Compound & Symmetry & Theory & Average phonon frequency of the Ag atoms [1/cm] & Average phonon frequency of the Zn atoms [1/cm] & Average phonon frequency of the Sn atoms [1/cm] & Average phonon frequency of the Te atoms [1/cm] \\
\hline
Ag2ZnSnTe4 & I-4 & r2SCAN+rVV10 & 80 & 136 & 129 & 109 \\